1. phosphoryl nitride (PON) (I-43m): r2SCAN shear modulus μ 27 GPa, Young's modulus 50 GPa